Calculated properties

[HSE06+D3] TeAsBr (C2/m, #12): minimum distance from Te to any other atom = 2.635 Å